Simulation summary

At the MACE-MPA-0 (machine-learned potential) level, ordered In$_{0.5}$Al$_{0.5}$As$_{0.25}$Sb$_{0.75}$ (space group Amm2) shows a ΔH$_f$ of -0.2 eV atom⁻¹.

According to rev-vdW-DF2, Br substituting for Te in 2H-MoTe2 (space group P63/mmc) (1 in 16) has a substitution energy E$_{sub}$ of 0.1 eV.

At the r2SCAN level, TaVSn$_2$S$_6$TeSe (space group P3m1) shows a density of states within about 0.4 eV of the Fermi energy of 0.327 states/eV per atom, a spin polarization near E$_F$ of 35.46 % and a maximum local spin moment of 1.409 μ_B.

According to PET-MAD-S 1.6 (machine-learned potential), the (010) face of ordered AlP$_{0.75}$As$_{0.25}$ (space group Cm) (7.9 Å film) has a γ$_{surf}$ of 0.9 J/m².

According to LDA, ordered YSc$_{0.5}$In$_{1.5}$Al$_{0.5}$Ga$_{0.5}$N$_4$ (space group Cm) has an average electron effective mass of 0.37 m₀.

At the LDA level, a thin (010)-oriented layer of TiGeSi (about 8 Å thick (on the ordered crystal's own axes), with C for the outermost Ge) shows a density of states within about 0.2 eV of the Fermi energy of 0.525 states/eV per atom.

At the PBE level, AlB2-type ZrB2 (space group P6/mmm) shows a cell length a of 3.171 Å, a unit-cell edge length c of 3.543 Å, a ρ of 6.075 g/cm³, a mean nearest-neighbour distance of 2.070 Å and a mean separation ⟨d⟩ between zirconium and its 12 closest neighbors of 2.547 Å. In the lab, ZrB2 (P6/mmm) shows a = 3.17 Å (AlB2 type) and a density of 6.17 g/cm³ (ceramic, hot-pressed).

At the PBE+rVV10L level, the (010) face of InGaAlAs$_3$ (space group Imm2) (8.2 Å film) shows an ionization energy of 5.0 eV.